{"compound": "Ni4 O8 Si1 Sn1", "space_group": "F-43m, no. 216", "method": "PBEsol+U", "remark": "doubtful: it includes the strain energy of another functional's geometry", "excess enthalpy over a mechanical mixture of Fd-3m Ni₂SiO₄ and Fd-3m Ni₂SnO₄ [meV/atom]": 29.92}